First-principles data

## baddeleyite-type hafnium dioxide, Sc-for-Hf substitution (Sc_Hf), charge +1, spin 1, about C1 symmetry, nucleus: Sc with 7 O at 2.11 to 2.21 Å, part of the defect, 2.16 Å from the atom with the most spin
DFT-HSE06 results
remark: a lower, rearranged state exists
integrated spin magnetization in the atom's Voronoi volume: -0.016 electrons
atomic s spin population ρs (PAW sphere): -0.002 electrons
p-projected spin magnetization within the atom's PAW sphere: -0.003 electrons
d-projected spin magnetization within the atom's PAW sphere: -0.017 electrons

## 4H-silicon carbide, Cl–Ti defect pair (Cl_C–Ti_Si), 4H polytype, charge 0, spin 1/2, on the quasi-cubic site of C and the quasi-cubic site of Si, about Cs symmetry, nucleus: C with 3 Si at 1.83 to 1.84 Å and 1 Ti at 2.03 Å, 2.03 Å from the atom with the most spin, mean of 2 alike
r²SCAN on HSE06 geometries results
remark: the ground state is unsure
integrated spin magnetization in the atom's Voronoi volume: 0.027 electrons

## HZO (HfZrO₄) (Pc), C–C defect pair (C_O–C_O), polar orthorhombic phase, Hf and Zr in alternate (001) planes, charge -1, spin 1/2, on the O site with 2 Hf and 2 Zr at a mean 2.19 Å and the O site with 2 Hf and 2 Zr at a mean 2.19 Å, about C1 symmetry, nucleus: Hf with 6 O at 2.05 to 2.26 Å and 1 C at 2.33 Å, 3.57 Å from the atom with the most spin
PBEsol on HSE06 geometries results
remark: this charge is never the stable one
integrated spin magnetization in the atom's Voronoi volume: 0.051 electrons